DFT-r2SCAN gives an isolated Al solute atom in linzhiite (iron disilicide) a solution energy of Al on the Si site of -0.38 eV, an enthalpy of solution of Al substituting for Si at the solubility limit of -0.08 eV and a volume change per Al atom substituting for Si of 2.7 Å^3.